Computed values

formula & symmetry & measured & functional & result \\
\hline
α-zinc diphosphide & P4_32_12 & density 3.51 g/cm³ (tetragonal) & r²SCAN+rVV10 & theoretical density 3.62 g/cc; energy above the lowest-energy combination of other phases -108 meV atom⁻¹; cohesion energy 3.24 eV per atom \\
orthorhombic praseodymium gallate & - & density 7.399 g/cm³ (perovskite, from unit-cell volume) & r2SCAN meta-GGA & theoretical density 7.34 g/cc; energy above the lowest-energy combination of other phases -11 meV atom⁻¹ \\
NbMoSi4 (niobium molybdenum silicide) & P2 & - & r2SCAN meta-GGA & theoretical density 5.99 g/cc; energy above the lowest-energy combination of other phases 29 meV atom⁻¹; cohesion energy 5.60 eV per atom; DOS at the Fermi level 0.28 per eV per atom \\
ZnBeTe2 & I-42d & - & r2SCAN meta-GGA & theoretical density 5.38 g/cc; energy above the lowest-energy combination of other phases 7 meV atom⁻¹; cohesion energy 2.96 eV per atom \\
Ag2MgSiSe4 & I-42m & - & r²SCAN+rVV10 & theoretical density 4.89 g/cc; energy above the lowest-energy combination of other phases 55 meV atom⁻¹; cohesion energy 3.55 eV per atom \\
1T-hafnium disulphide & P-3m1 & density 6.03 g/cm³ (hexagonal, theoretical density) & r²SCAN+rVV10 & theoretical density 6.00 g/cc; cohesion energy 6.09 eV per atom \\
Pa2SnSb3 (protactinium tin antimonide) & P-4m2 & - & r2SCAN meta-GGA & theoretical density 9.60 g/cc; energy above the lowest-energy combination of other phases -12 meV atom⁻¹; cohesion energy 4.53 eV per atom; DOS at the Fermi level 0.69 per eV per atom \\
ErBiO3 (erbium bismuth oxide) & R3c & - & HSE06 hybrid DFT & theoretical density 8.83 g/cc; energy above the lowest-energy combination of other phases 45 meV atom⁻¹ \\